Computed values

[scalar-relativistic LDA] an isolated pair of neutral Sc and Bi atoms, lowest electronic state found, relative to the separate atoms (remark: not checked against measurements; lacks spin-orbit coupling, which matters here): interaction energy ΔE_int at 1.8 Å = 6.093 eV, interaction energy ΔE_int at 2 Å = 0.434 eV, interaction energy ΔE_int at 2.2 Å = -2.186 eV, interaction energy ΔE_int at 2.4 Å = -3.144 eV
[scalar-relativistic LDA] an isolated pair of neutral P and W atoms, lowest electronic state found, relative to the separate atoms (remark: not checked against measurements; lacks spin-orbit coupling, which matters here): interaction energy ΔE_int at 0.9 Å = 188.4 eV, interaction energy ΔE_int at 1 Å = 117.0 eV, interaction energy ΔE_int at 1.1 Å = 73.16 eV, interaction energy ΔE_int at 1.2 Å = 45.91 eV, interaction energy ΔE_int at 1.3 Å = 27.76 eV, interaction energy ΔE_int at 1.4 Å = 15.97 eV
[scalar-relativistic LDA] free pair of neutral chlorine and xenon atoms, lowest electronic state found, relative to the separate atoms (remark: not checked against measurements): interaction energy ΔE_int at 0.25 Å = 9483.5 eV, interaction energy ΔE_int at 0.3 Å = 6289.1 eV, interaction energy ΔE_int at 0.35 Å = 4240.9 eV, interaction energy ΔE_int at 0.4 Å = 2976.0 eV, interaction energy ΔE_int at 0.45 Å = 2165.4 eV, interaction energy ΔE_int at 0.5 Å = 1626.4 eV
[scalar-relativistic CCSD(T)] free pair of neutral silicon and nickel atoms, lowest electronic state found, relative to the separate atoms (remark: not checked against measurements): interaction energy ΔE_int at 0.5 Å = 768.4 eV, interaction energy ΔE_int at 0.6 Å = 443.1 eV, interaction energy ΔE_int at 0.7 Å = 262.5 eV, interaction energy ΔE_int at 0.9 Å = 86.77 eV, interaction energy ΔE_int at 1 Å = 51.23 eV, interaction energy ΔE_int at 1.1 Å = 30.86 eV
[scalar-relativistic ωB97M-V] free pair of neutral iron and cadmium atoms, lowest electronic state found, relative to the separate atoms (remark: not checked against measurements): interaction energy ΔE_int at 2.2 Å = 1.138 eV, interaction energy ΔE_int at 2.4 Å = 0.518 eV, interaction energy ΔE_int at 2.6 Å = 0.241 eV
[scalar-relativistic ωB97M-V] free pair of neutral chlorine and niobium atoms, lowest electronic state found, relative to the separate atoms (remark: not checked against measurements): interaction energy ΔE_int at 0.25 Å = 7614.2 eV, interaction energy ΔE_int at 0.3 Å = 5000.3 eV, interaction energy ΔE_int at 0.35 Å = 3485.0 eV, interaction energy ΔE_int at 0.4 Å = 2474.9 eV, interaction energy ΔE_int at 0.45 Å = 1759.4 eV, interaction energy ΔE_int at 0.5 Å = 1284.7 eV
[scalar-relativistic ωB97M-V] free pair of neutral antimony and thallium atoms, lowest electronic state found, relative to the separate atoms (remark: not checked against measurements; lacks spin-orbit coupling, which matters here): interaction energy ΔE_int at 2 Å = 3.882 eV, interaction energy ΔE_int at 2.2 Å = 0.937 eV, interaction energy ΔE_int at 2.4 Å = -0.563 eV, interaction energy ΔE_int at 2.6 Å = -1.150 eV
[scalar-relativistic MP2] free pair of neutral magnesium and cadmium atoms, lowest electronic state found, relative to the separate atoms (remark: not checked against measurements): interaction energy ΔE_int at 0.5 Å = 1109.6 eV, interaction energy ΔE_int at 0.6 Å = 632.9 eV, interaction energy ΔE_int at 0.7 Å = 387.0 eV, interaction energy ΔE_int at 0.8 Å = 249.1 eV, interaction energy ΔE_int at 0.9 Å = 161.3 eV, interaction energy ΔE_int at 1 Å = 103.5 eV